Compound & Space group & Case & Method & Remark & Isotropic ¹⁷⁷Hf hyperfine coupling a [MHz] & Axial ¹⁷⁷Hf hyperfine coupling b (A∥ = a + 2b) [MHz] \\
\hline
monoclinic hafnia & P21/c & Na-for-Hf substitution, charge -2, spin 1/2, about C1 symmetry, nucleus: Hf with 7 O at 2.05 to 2.23 Å, 3.16 Å from the atom with the most spin & r²SCAN on HSE06 geometries & this charge is never the stable one; the isotropic part lacks core polarization & -5.17 & -0.23 \\